Calculated properties

Task: estimate the PET-OMAD-S (machine-learned potential) result for Pd5SnPb [P4/mmm].
Answer: elastic tensor component C$_{44}$ 61.46 GPa, ν (Hill average) 0.346, longitudinal sound velocity v$_{l}$ (polycrystalline) 4.152 km s⁻¹, polycrystalline transverse sound velocity 2.015 km s⁻¹ and Debye temperature from elastic constants 259.8 K

Task: estimate the DFT (r2SCAN) result for GaMnRhRu [No. 160].
Answer: atomic volume 13 Å³ per atom